A surface Ge atom (bonded to 3 Ge, and to O of the adsorbate; 0.5 Å below the adsorbate-free surface's top heavy atom) beside the adsorbed product of the step MoO2Cl* → MoO2* + Cl* (earlier: MoO2Cl2 dissociates at its bond to Cl) on bare Ge(100), with buckled dimers (p(2×2)) (coverage 0.78 per nm²) was studied in r²SCAN on r²SCAN+rVV10 geometries (remark: the product may have lower forms), where its Ge Bader charge (ground state) equals 0.53 e and its q_Bader(Ge) with the core hole (hole charge included) equals 0.32 e.